Within DFT-r2SCAN, Cd5Be2O7 in C2 is found to have a theoretical band gap of 0.9 eV.